* Sc8YGaN10 in P2/m: DFT-HSE06 (remark: doubtful: it includes the strain energy of another functional's geometry) mixing enthalpy with respect to R-3m Sc4GaN5 and R-3m Sc4YN5 19.80 meV atom⁻¹